## cubic Y2O3 [Ia-3], Sb on Y's site, on the 8a site with 6 O neighbours at a mean 2.28 Å
DFT (r2SCAN) results
nearest-neighbour Sb–O distance, charge state +2: 2.03 Å
antimony displacement from the lattice site in the +2 charge state: 0.00 Å

## TiZrPb2O6 [No. 160], Ti-site Sb
DFT (r2SCAN) results
remark: this charge state isn't settled
nearest-neighbour Sb–O distance, charge state +1: 1.95 Å
antimony displacement from the lattice site in the +1 charge state: 0.10 Å
nearest-neighbour Sb–O distance, charge state -1: 2.09 Å
antimony displacement from the lattice site in the -1 charge state: 0.04 Å

## ferroelectric NbLiO3 [No. 161], Nb-site Sb
DD-RSH-CAM results
remark: this charge state isn't settled
nearest-neighbour Sb–O distance, charge state +4: 1.88 Å
antimony displacement from the lattice site in the +4 charge state: 0.22 Å
nearest-neighbour Sb–O distance, charge state +3: 1.88 Å
antimony displacement from the lattice site in the +3 charge state: 0.17 Å
nearest-neighbour Sb–O distance, charge state 0: 1.93 Å
antimony displacement from the lattice site in the 0 charge state: 0.10 Å

## ordered Hf0.5Zr0.5O2 [No. 65], Hf-site Sb
DD-RSH-CAM results
nearest-neighbour Sb–O distance, charge state +1: 1.98 Å
antimony displacement from the lattice site in the +1 charge state: 0.00 Å
nearest-neighbour Sb–O distance, charge state -1: 2.19 Å
antimony displacement from the lattice site in the -1 charge state: 0.02 Å

## beta-Ga2O3 [C2/m], Sb on Ga's site, on the 4i site with 6 O neighbours at a mean 2.00 Å
DFT (r2SCAN) results
remark: this charge state isn't settled
nearest-neighbour Sb–O distance, charge state +2: 1.96 Å
antimony displacement from the lattice site in the +2 charge state: 0.03 Å
nearest-neighbour Sb–O distance, charge state +1: 2.07 Å
antimony displacement from the lattice site in the +1 charge state: 0.05 Å
nearest-neighbour Sb–O distance, charge state 0: 2.17 Å
antimony displacement from the lattice site in the 0 charge state: 0.15 Å

## sapphire (Al2O3), Al-site Sb
DD-RSH-CAM results
nearest-neighbour Sb–O distance, charge state +2: 1.91 Å
antimony displacement from the lattice site in the +2 charge state: 0.02 Å
nearest-neighbour Sb–O distance, charge state 0: 2.11 Å
antimony displacement from the lattice site in the 0 charge state: 0.26 Å
nearest-neighbour Sb–O distance, charge state -1: 2.06 Å
antimony displacement from the lattice site in the -1 charge state: 0.61 Å

## Dy2O3 [No. 206], Dy-site Sb, at the 8a Wyckoff position with 6 O nearest neighbours, average distance 2.28 Å
DD-RSH-CAM results
nearest-neighbour Sb–O distance, charge state +2: 2.00 Å
antimony displacement from the lattice site in the +2 charge state: 0.00 Å
nearest-neighbour Sb–O distance, charge state 0: 2.07 Å
antimony displacement from the lattice site in the 0 charge state: 0.07 Å
nearest-neighbour Sb–O distance, charge state -2: 2.21 Å
antimony displacement from the lattice site in the -2 charge state: 0.83 Å

## Si2ON2 [Cmc21], Sb on Si's site
DFT (r2SCAN) results
nearest-neighbour Sb–O distance, charge state +1: 1.86 Å
antimony displacement from the lattice site in the +1 charge state: 0.10 Å
nearest-neighbour Sb–N distance, charge state 0: 1.99 Å
antimony displacement from the lattice site in the 0 charge state: 0.40 Å
nearest-neighbour Sb–N distance, charge state -1: 2.05 Å
antimony displacement from the lattice site in the -1 charge state: 0.58 Å

## monoclinic ZrO2 [P21/c], Sb on Zr's site
DD-RSH-CAM results
nearest-neighbour Sb–O distance, charge state +1: 1.94 Å
antimony displacement from the lattice site in the +1 charge state: 0.19 Å
nearest-neighbour Sb–O distance, charge state -1: 2.01 Å
antimony displacement from the lattice site in the -1 charge state: 0.23 Å

## trigonal YOF, Y-site Sb
DFT (r2SCAN) results
nearest-neighbour Sb–O distance, charge state +2: 1.91 Å
antimony displacement from the lattice site in the +2 charge state: 0.23 Å
nearest-neighbour Sb–O distance, charge state 0: 2.06 Å
antimony displacement from the lattice site in the 0 charge state: 0.19 Å

## tetragonal perovskite TiBaO3, Ti-site Sb
DD-RSH-CAM results
remark: the perfect host is probably unstable at 0 K
nearest-neighbour Sb–O distance, charge state +1: 1.96 Å
antimony displacement from the lattice site in the +1 charge state: 0.15 Å
nearest-neighbour Sb–O distance, charge state 0: 1.96 Å
antimony displacement from the lattice site in the 0 charge state: 0.14 Å
nearest-neighbour Sb–O distance, charge state -1: 1.98 Å
antimony displacement from the lattice site in the -1 charge state: 0.03 Å

## Aurivillius-phase Ta2Bi2SrO9 [No. 36], Ta-site Sb
DFT (r2SCAN) results
remark: this charge state isn't settled
nearest-neighbour Sb–O distance, charge state +2: 1.89 Å
antimony displacement from the lattice site in the +2 charge state: 0.27 Å
nearest-neighbour Sb–O distance, charge state 0: 1.93 Å
antimony displacement from the lattice site in the 0 charge state: 0.05 Å
nearest-neighbour Sb–O distance, charge state -2: 2.04 Å
antimony displacement from the lattice site in the -2 charge state: 0.13 Å

## ζ-Nb2O5, Nb-site Sb
DFT (r2SCAN) results
nearest-neighbour Sb–O distance, charge state 0: 1.92 Å
antimony displacement from the lattice site in the 0 charge state: 0.15 Å

## cubic perovskite TiSrO3, Sr-site Sb
DD-RSH-CAM results
remark: this charge state isn't settled
nearest-neighbour Sb–O distance, charge state +3: 2.02 Å
antimony displacement from the lattice site in the +3 charge state: 0.69 Å
nearest-neighbour Sb–O distance, charge state +1: 2.09 Å
antimony displacement from the lattice site in the +1 charge state: 0.72 Å